First-principles data

Formula, Symmetry, System, Theory, Remark, Result
cubic Y2O3, Ia-3, F on O's site next to a vacancy of Y, HSE, the host may rearrange around F_O–v_Y(+1), trap level E_t − E_v (1+/2-) 1.59 eV; trap depth E_c − E_t (1+/2-) 4.07 eV
Pt3P2S8, No. 164, -, HSE, -, calculated energy band gap of an isolated layer 3.12 eV
rhodonite (Mn4CaSi5O15), -, "(1 0 0)-oriented surface, outermost layer MnO, subsurface O", r²SCAN+U, -, occupied surface-state energy referenced to the valence band top 0.11 eV; offset of the empty surface band minimum below the bulk CBM 0.64 eV; directionally averaged tensile surface stress 0.8 N/m
Ba2GeO4, No. 14, substitutional Al impurity at the Ge site, HSE, -, trap level E_t − E_v (0/1-) 1.31 eV; trap depth E_c − E_t (0/1-) 4.51 eV
In6MoO12, R-3, "N on O's site, site 18f at 0.02 0.18 0.88", r²SCAN with HSE06 band edges, further charges may be stable, trap level E_t − E_v (3+/1-) 2.02 eV; trap depth E_c − E_t (3+/1-) 1.65 eV
CrSb2S6, No. 12, -, r²SCAN+rVV10, -, Cr–S nearest-neighbor distance 2.40 Å; Sb–S nearest-neighbor distance 2.49 Å
Al4BaO7(1 0 0) slab, No. 62, "outermost layer 2 O, subsurface BaAl2O", r²SCAN, -, "shift of the outer O atoms toward the vacuum, relative to the slab midplane 0.08 Å"
TiSe2O6, No. 14, "substitutional F impurity at the O site, reduced coordinates (0.1, 0.05, 0.75), position 4e", HSE, -, trap level E_t − E_v (1+/0) 3.02 eV; trap depth E_c − E_t (1+/0) 1.00 eV; trap level E_t − E_v (0/1-) 3.13 eV; trap depth E_c − E_t (0/1-) 0.90 eV
CaSiO3-walstromite(0 0 1) slab, -, "outermost layer 2 O, subsurface O, from the bulk band edges", r²SCAN, -, CBM depth below vacuum 0.98 eV
SnZnF6, No. 148, "Zn monovacancy, defect formation energy minimized over growth conditions", r²SCAN with HSE06 band edges, -, formation energy in the 0 charge state with the Fermi level at the valence band maximum 5.09 eV; formation energy in the -1 charge state with the Fermi level at the valence band maximum 5.40 eV; formation energy in the -2 charge state with the Fermi level at the valence band maximum 8.37 eV
monoclinic ZrO2, -, "diffusion of interstitial Al, triply positive", HSE, this method missed its lab check, E_m in the (1 0 0) plane 2.31 eV
kappa-Al2O3, -, Li at an interstitial site, HSE, -, trap level E_t − E_v (1+/0) 6.96 eV; trap depth E_c − E_t (1+/0) 0.04 eV
ThCl4, I41/amd, interstitial Th, r²SCAN+rVV10 with HSE06 band edges, "From another starting structure this defect rearranged the whole cell, so a lower form exists, its energies are upper limits, and its levels may be wrong", number of unpaired spins in charge state +4 0.00; number of unpaired spins in charge state +3 1; number of unpaired spins in charge state +2 0.00; number of unpaired spins in charge state +1 1; number of unpaired spins in charge state -1 1; number of unpaired spins in charge state -2 2
GaCoHf(10-10) slab, No. 189, "outermost layer half a plane of GaCoHf, subsurface Ga", r²SCAN, -, "shift of the outer Ga atoms toward the vacuum, relative to the slab midplane 0.16 Å; shift of the outer Co atoms toward the vacuum, relative to the slab midplane -0.13 Å; shift of the outer Hf atoms toward the vacuum, relative to the slab midplane -0.29 Å"
Sc5Ge4, Pnma, "(010) surface, ending in Ge over Sc", r²SCAN, -, vacuum work function 4.88 eV
GaZnON, No. 29, H at an interstitial site, r²SCAN with HSE06 band edges, -, trap level E_t − E_v (1+/0) 2.65 eV; trap depth E_c − E_t (1+/0) 0.03 eV